DFT results

* cesium lithium chromium iodide (Cs2LiCrI6) [P-3m1], I-site Te, 1 in every 18 substituted: DD-r2SCANH calculated occupied-unoccupied gap 2.287 eV, net magnetic moment of the simulation cell (spin only) 10 Bohr magnetons, maximum local spin moment 3.360 Bohr magnetons
* magnesium cadmium zinc oxide (Mg6CdZnO8) [Cmmm], Mg-site Cu (site 2 of 2), 1 in every 12 substituted: LDA (remark: doubtful: it includes the strain energy of another functional's geometry) substitution energy E_sub 4.7 eV